Computed values

Q: What does HSE06 give for As7 Ga2 In5 [I-4m2]?
A: The calculated largest eigenvalue gap in the neighborhood of the Fermi level is 0.509 eV and the calculated occupied-unoccupied gap is 0.509 eV.

Q: What does r2SCAN+D3(BJ)-ATM give for lithium incorporated on the magnesium sublattice (site 1 of 3) in Mg3 Mo1 O6 [R3] (1 in 21)?
A: The calculated largest eigenvalue gap in the neighborhood of the Fermi level is 2.688 eV and the calculated occupied-unoccupied gap is 0.000 eV.

Q: What does HSE06 give for antimony incorporated on the manganese sublattice (site 2 of 2) in Bi2 Mn1 S4 [P-1] (1 in 4) (remark: not the ground state; doubtful: the moment doesn't fit the electron count, so bands are partly filled on this k-mesh)?
A: The calculated largest eigenvalue gap in the neighborhood of the Fermi level is 1.405 eV, the calculated occupied-unoccupied gap is 0.000 eV, the total spin moment m_s of the cell is 15 μ_B and the maximum local spin moment is 4.585 μ_B.

Task: estimate the HSE06 result for Pb substituting for Sn in BaIn2Ir4Sn4 [I-42m] (1 in 12).
Answer: calculated largest eigenvalue gap in the neighborhood of the Fermi level 0.343 eV and calculated occupied-unoccupied gap 0.343 eV